HSE06 on r2SCAN geometries gives an O atom (bonded to 2 In and 2 Zn at 1.92 to 2.20 Å) in amorphous In-Ga-Zn oxide (In:Ga:Zn = 2:1:2) (defect-free, quenched sample 1) (remark: such values missed their lab check; a learned potential made the glass) a ¹⁷O C_Q of 3.65 MHz.
r²SCAN gives an O atom (bonded to 1 In, 2 Ga and 1 Zn; 3.82 Å from the defect) at interstitial H (charge +1; as a hydroxyl; nearest metals Ga at 2.4 Å, Zn at 2.6 Å, In at 2.6 Å, Ga at 2.7 Å and Zn at 2.9 Å) in amorphous In-Ga-Zn oxide (In:Ga:Zn = 1:3:2) (remark: such values missed their lab check; a learned potential made the glass) a ¹⁷O C_Q of -2.04 MHz and an EFG tensor asymmetry of 0.68.
HSE06 on r2SCAN geometries gives an O atom (bonded to 2 In and 1 Zn; 3.80 Å from the defect) at an O vacancy (charge +2; the missing O was bonded to 2 In and 2 Zn; nearest metals Zn at 2.3 Å, In at 2.4 Å, Zn at 2.5 Å, In at 2.6 Å and Zn at 3.0 Å) in amorphous indium gallium zinc oxide with an atomic ratio of In:Ga:Zn = 5:1:6 (remark: such values missed their lab check; a learned potential made the glass) a ¹⁷O C_Q of -2.85 MHz.
LAK on r2SCAN geometries gives an O atom (bonded to 2 Ga and 1 Zn at 1.84 to 1.98 Å) in amorphous InGaZnO4 (cooled at 3 K/ps) (defect-free, quenched sample 3) (remark: such values missed their lab check; a learned potential made the glass) a ¹⁷O C_Q of 4.40 MHz.
r2SCAN with semicore states predicts that an O atom (bonded to 1 In and 4 Zn at 2.04 to 2.45 Å) in amorphous In-Zn-O with In:Zn = 1:3 (quenched sample no. 2, free of defects) (remark: such values missed their lab check; a learned potential made the glass) has a ¹⁷O C_Q of -3.01 MHz.
r²SCAN gives an O atom (bonded to 1 In, 2 Ga and 1 Zn; 3.97 Å from the defect) at an O vacancy holding one H (charge +1; as H on metal; the missing O was bonded to 1 In, 1 Ga and 1 Zn; nearest metals In at 1.8 Å, Zn at 2.5 Å, Ga at 2.6 Å, In at 3.2 Å and Zn at 3.4 Å) in amorphous indium gallium zinc oxide with an atomic ratio of In:Ga:Zn = 1:1:4 (remark: such values missed their lab check; a learned potential made the glass; the sign means little, as η is near 1) a ¹⁷O C_Q of -2.91 MHz and an EFG tensor asymmetry of 0.91.
r²SCAN gives an O atom (bonded to 4 In; 3.30 Å from the defect) at interstitial H (charge +1; as a hydroxyl; nearest metals In at 2.6 Å, In at 2.7 Å, In at 2.8 Å, In at 2.9 Å and In at 3.1 Å) in amorphous In2O3 (remark: such values missed their lab check; a learned potential made the glass) a ¹⁷O C_Q of -2.00 MHz and an EFG tensor asymmetry of 0.63.
LAK on r2SCAN geometries predicts that an O atom (bonded to 1 In, 1 Ga and 2 Zn; 2.76 Å from the defect) at interstitial H (charge +1; as a hydroxyl; nearest metals Ga at 2.3 Å, Zn at 2.4 Å, Zn at 2.5 Å, Zn at 2.6 Å and In at 3.1 Å) in amorphous In-Ga-Zn oxide (In:Ga:Zn = 1:1:2) (remark: such values missed their lab check; a learned potential made the glass) has a ¹⁷O C_Q of 2.26 MHz.
LAK on r2SCAN geometries predicts that an O atom (bonded to 3 In and 1 Zn at 2.12 to 2.29 Å) in amorphous In-Zn-O with In:Zn = 5:1 (quenched sample no. 2, free of defects) (remark: such values missed their lab check; a learned potential made the glass; the sign means little, as η is near 1) has a ¹⁷O C_Q of -3.53 MHz.
HSE06 on r2SCAN geometries gives an O atom (bonded to 1 In and 3 Ga; 3.86 Å from the defect) at interstitial H (charge -1; as H on metal; nearest metals Zn at 1.7 Å, Ga at 1.9 Å, Ga at 2.5 Å, Ga at 2.8 Å and Zn at 3.1 Å) in amorphous indium gallium zinc oxide with an atomic ratio of In:Ga:Zn = 1:2:1 (remark: such values missed their lab check; a learned potential made the glass; usually not the lowest form at this charge; includes a lasting rearrangement of the glass) a ¹⁷O C_Q of 2.89 MHz.
LAK on r2SCAN geometries gives an O atom (bonded to 3 Ga; 3.16 Å from the defect) at interstitial H (charge -1; as H on metal; nearest metals Ga at 1.7 Å, Ga at 2.0 Å, Ga at 2.5 Å, Zn at 2.9 Å and Ga at 3.1 Å) in amorphous Ga-Zn oxide (Ga:Zn = 5:1) (remark: such values missed their lab check; a learned potential made the glass; usually not the lowest form at this charge) a ¹⁷O C_Q of 4.39 MHz.
HSE06 on r2SCAN geometries predicts that an O atom (bonded to 2 In and 2 Zn; 3.19 Å from the defect) at an O vacancy holding one H (charge +1; as H on metal; the missing O was bonded to 3 In; nearest metals In at 2.0 Å, In at 2.3 Å, In at 2.5 Å, Zn at 3.6 Å and In at 3.7 Å) in amorphous In-Ga-Zn oxide (In:Ga:Zn = 3:1:2) (remark: such values missed their lab check; a learned potential made the glass) has a ¹⁷O C_Q of 3.00 MHz.
LAK on r2SCAN geometries gives an O atom (bonded to 2 In and 2 Zn at 2.06 to 2.20 Å) in amorphous indium gallium zinc oxide with an atomic ratio of In:Ga:Zn = 4:2:3 (quenched sample no. 3, free of defects) (remark: such values missed their lab check; a learned potential made the glass) a ¹⁷O C_Q of 2.20 MHz.
r2SCAN with semicore states gives an O atom (bonded to 2 In and 2 Zn at 1.85 to 2.25 Å) in amorphous indium gallium zinc oxide with an atomic ratio of In:Ga:Zn = 1:3:6 (quenched sample no. 2, free of defects) (remark: such values missed their lab check; a learned potential made the glass) a ¹⁷O C_Q of 1.74 MHz.
HSE06 on r2SCAN geometries predicts that an O atom (bonded to 2 In, 1 Ga and 1 Zn; 3.93 Å from the defect) at interstitial H (charge -1; as H on metal; nearest metals In at 1.8 Å, In at 2.2 Å, Ga at 2.9 Å, In at 3.0 Å and Zn at 3.7 Å) in amorphous In-Ga-Zn oxide (In:Ga:Zn = 3:1:1) (remark: such values missed their lab check; a learned potential made the glass; usually not the lowest form at this charge; includes a lasting rearrangement of the glass) has a ¹⁷O C_Q of -2.16 MHz.
LAK on r2SCAN geometries gives an O atom (bonded to 2 In and 1 Ga; 2.88 Å from the defect) at an O vacancy holding one H (charge +1; as H on metal; the missing O was bonded to 2 In and 2 Ga; nearest metals Ga at 1.8 Å, Ga at 2.0 Å, In at 2.3 Å, In at 2.4 Å and Ga at 3.4 Å) in amorphous indium gallium zinc oxide with an atomic ratio of In:Ga:Zn = 4:1:1 (remark: such values missed their lab check; a learned potential made the glass) a ¹⁷O C_Q of 3.41 MHz.